Calculated properties

According to r²SCAN+rVV10, C12H24N2O6S2V (P1) has a site-projected magnetic moment of V of 0.69 μB.
At the r2SCAN meta-GGA level, CoPd₄Pt₅ intermetallic (P4/mmm) shows a site-projected magnetic moment of Co of 2.28 μB.
According to r2SCAN meta-GGA, Y6IrIn2 (Amm2) has a site-projected magnetic moment of Ir of 0.03 μB and a site-projected magnetic moment of In of -0.08 μB.
At the r²SCAN+U level, KMgPuBr6 (P-31c) shows a site-projected magnetic moment of Pu of 4.81 μB.
At the r2SCAN meta-GGA level, Ba₆AgN (barium silver nitride) (R3̄) shows a site-projected magnetic moment of Ag of 0.06 μB and a site-projected magnetic moment of N of 0.03 μB.
According to r2SCAN meta-GGA, tetragonal Mn₂Sb (P4/nmm) has a site-projected magnetic moment of Sb of 0.04 μB.
According to r2SCAN meta-GGA, F₆GeK (R3̄m) has a site-projected magnetic moment of F of 0.16 μB.
At the r²SCAN+U+rVV10 level, Ag6NiCl12 (R-3) shows a site-projected magnetic moment of Ni of 1.65 μB.